First-principles data

1. Al4Sb3As (P3m1, No. 156): PET-MAD-S 1.6 (machine-learned potential) heat of formation -0.31 eV per atom
2. CaTiO3 (I4/mcm), on the lattice of SrTiO3: LAK calculated E_gap 2.62 eV [experiment: unstrained CaTiO3 (Pnma): band gap = 3.6 eV (approximate)]
3. TiZrHf2O8 (Pmm2, No. 25): rSCAN (remark: doubtful: it includes the strain energy of another functional's geometry) heat of formation -3.68 eV per atom
4. InNaCs2F6 (Fm-3m, No. 225): r2SCAN+rVV10 calculated minimum direct band gap 6.537 eV
5. Zn4ScNaP4 (P2/m, No. 10): HSE06 calculated E_gap 0.66 eV
6. WS3 (P4/ncc): PBEsol K0 30 GPa
7. Mn8TiZr3 (P3m1, No. 156): PBE heat of formation -0.19 eV per atom
8. TaNb4C5 (C2/m), on the lattice of TaNb4N5: PBE average DOS within approximately ±0.2 eV of the Fermi level 0.338 states/eV per atom